Calculated properties

Compound	Symmetry	Case	Theory	Remark	Formation energy [eV]
Hf2SnGeO8	P2/m	neutral O vacancy (next to 1 Ge and 2 Hf), 24-atom cell, from the pure elements	DFT (PBEsol)	-	4.95
Al5Co6Ga	Cmmm, no. 65	neutral Ga antisite on the Al site (site 3 of 3), 36-atom cell, μi = μi(pure element)	DFT (r2SCAN)	-	0.73
Al7As5Sb2	Cm, no. 8	neutral As vacancy (site 3 of 3), 28-atom cell, μi = μi(pure element)	DFT (PBEsol)	doubtful: it relaxed to a cell whose proportions differ from the given one's by over 8%	3.40
CGe3Mo5	P6_3/mcm, no. 193	neutral C vacancy, 36-atom cell, μi = μi(pure element)	DFT-LDA	doubtful: it includes the strain energy of another functional's geometry	0.80
InMgRh2	P4/mmm, no. 123	neutral Mg vacancy, 32-atom cell, μi = μi(pure element)	DFT (r2SCAN)	doubtful	3.52
Cl6Cu2InTl	R-3, no. 148	neutral interstitial He, 40-atom cell, μi = μi(pure element)	hybrid DFT (HSE06)	doubtful: it includes the strain energy of another functional's geometry	0.10
AlCdCuS3	Cm, no. 8	neutral S vacancy (next to 2 Al, 1 Cd and 1 Cu), 36-atom cell, μi = μi(pure element)	DFT (r2SCAN)	-	3.90
AgPtY2	P4/mmm, no. 123	neutral Ag antisite on the Pt site, 32-atom cell, μi = μi(pure element)	DFT (PBEsol)	-	1.61